Calculated properties

amorphous phase of InGaZnO₄ (270 K/ps quench), O atom (bonded to 1 In and 3 Zn; 3.84 Å from the defect) at an O vacancy (charge +2; the missing O was bonded to 1 In, 1 Ga and 1 Zn; nearest metals In at 1.9 Å, Zn at 2.0 Å, Ga at 2.5 Å, Ga at 3.1 Å and Ga at 3.3 Å) / HSE06 on r2SCAN geometries (remark: such values missed their lab check; a learned potential made the glass) / quadrupole coupling C_Q of ¹⁷O 2.25 MHz